Calculated properties

With strained cells' levels (r²SCAN, without spin-orbit coupling), we obtain for ScVO2(SO3)2 (space group No. 14) an electrons' deformation potential of 1.1 eV.
With strained cells' levels (r²SCAN, without spin-orbit coupling), we obtain for BiGa2S4 (space group No. 126) an electrons' deformation potential of 1.5 eV.
Calculations on In2AlP3 (space group I-4m2) with strained cells' levels (r²SCAN, without spin-orbit coupling) yield an electrons' deformation potential of 5.1 eV.
Calculations on TlBiS2 (space group No. 166) with strained cells' levels (r²SCAN, without spin-orbit coupling) yield an electrons' deformation potential of 4.1 eV.
Calculations on LiGaTeS (space group Pna21) (temperature: 600, bands: hse06, carriers: electrons, doping: 19) with strained cells' levels (r²SCAN, without spin-orbit coupling) yield an electrons' deformation potential of 1.4 eV.
With strained cells' levels (r²SCAN, without spin-orbit coupling), we obtain for Ag2MgSnSe4 (space group No. 111) an electrons' deformation potential of 3.1 eV.
With strained cells' levels (r²SCAN, without spin-orbit coupling), we obtain for MgGa2SnN4 (space group No. 7) (temperature: 900, bands: hse06, carriers: electrons, doping: 19) an electrons' deformation potential of 4.2 eV.
Calculations on ordered SnTe0.25S0.75 (space group No. 6) with strained cells' levels (r²SCAN, without spin-orbit coupling) yield an electrons' deformation potential of 1.8 eV.
Calculations on Mg5CdO6 (space group C2/m) with strained cells' levels (r²SCAN, without spin-orbit coupling) yield an electrons' deformation potential of 6.1 eV.
With strained cells' levels (r²SCAN, without spin-orbit coupling), we obtain for Tl3NbSe4 (space group No. 217) an electrons' deformation potential of 0.9 eV.
Calculations on CuGaSiSe4 (space group I-4) with strained cells' levels (r²SCAN, without spin-orbit coupling) yield an electrons' deformation potential of 5.7 eV.
Calculations on stannite-type CuZn2GaSe4 with strained cells' levels (r²SCAN, without spin-orbit coupling) yield an electrons' deformation potential of 6.6 eV.
With strained cells' levels (r²SCAN, without spin-orbit coupling), we obtain for CdZn4Se5 (space group I-4) (temperature: 900, bands: hse06, carriers: electrons, doping: 19) an electrons' deformation potential of 5.9 eV.
With strained cells' levels (r²SCAN, without spin-orbit coupling), we obtain for In4SnTe7 (space group Pmn21) an electrons' deformation potential of 2.2 eV.
With strained cells' levels (r²SCAN, without spin-orbit coupling), we obtain for Mg5Se4S (space group Cmc21) (temperature: 900, bands: hse06, carriers: electrons, doping: 19) an electrons' deformation potential of 3.2 eV.
With strained cells' levels (r²SCAN, without spin-orbit coupling), we obtain for CuCdAlS3 (space group No. 8) an electrons' deformation potential of 5.1 eV.
Calculations on Nb2Te9 (space group No. 2) with strained cells' levels (r²SCAN, without spin-orbit coupling) yield an electrons' deformation potential of 1.3 eV.
With strained cells' levels (r²SCAN, without spin-orbit coupling), we obtain for chalcopyrite LiInSe2 an electrons' deformation potential of 2.0 eV.
Calculations on AgCd2AlTe4 (space group No. 121) with strained cells' levels (r²SCAN, without spin-orbit coupling) yield an electrons' deformation potential of 6.0 eV.
With strained cells' levels (r²SCAN, without spin-orbit coupling), we obtain for ordered In0.5Al0.5Sb (space group No. 122) an electrons' deformation potential of 6.1 eV.
With strained cells' levels (r²SCAN, without spin-orbit coupling), we obtain for NbCoSn half-Heusler an electrons' deformation potential of 0.3 eV.
Calculations on Ag2MgSiTe4 (space group I-42m) with strained cells' levels (r²SCAN, without spin-orbit coupling) yield an electrons' deformation potential of 4.1 eV.
Calculations on Y4Zr3O12 (space group P-1) with strained cells' levels (r²SCAN, without spin-orbit coupling) yield an electrons' deformation potential of 0.8 eV.
Calculations on Sn3S4 (space group C2/m) with strained cells' levels (r²SCAN, without spin-orbit coupling) yield an electrons' deformation potential of 2.3 eV.
With strained cells' levels (r²SCAN, without spin-orbit coupling), we obtain for LiGe3SbTe5 (space group No. 160) an electrons' deformation potential of 3.3 eV.
With strained cells' levels (r²SCAN, without spin-orbit coupling), we obtain for ordered MgSn0.5Ge0.5N2 (space group No. 7) (temperature: 300, bands: hse06, carriers: electrons, doping: 19) an electrons' deformation potential of 3.2 eV.
Calculations on 4H-ZnS (space group No. 186) with strained cells' levels (r²SCAN, without spin-orbit coupling) yield an electrons' deformation potential of 6.6 eV.
Calculations on MgGeAs2 (space group I-42d) (temperature: 900, bands: hse06, carriers: electrons, doping: 19) with strained cells' levels (r²SCAN, without spin-orbit coupling) yield an electrons' deformation potential of 5.7 eV.
With strained cells' levels (r²SCAN, without spin-orbit coupling), we obtain for SrGeSe2 (space group No. 26) an electrons' deformation potential of 2.3 eV.
With strained cells' levels (r²SCAN, without spin-orbit coupling), we obtain for 1T-SnSe2 (space group No. 164) an electrons' deformation potential of 2.0 eV.
Calculations on ordered Mg0.875Cd0.0625Zn0.0625O (space group No. 123) with strained cells' levels (r²SCAN, without spin-orbit coupling) yield an electrons' deformation potential of 7.0 eV.
Calculations on Sr5Bi2O2 (space group P4/mmm) with strained cells' levels (r²SCAN, without spin-orbit coupling) yield an electrons' deformation potential of 3.7 eV.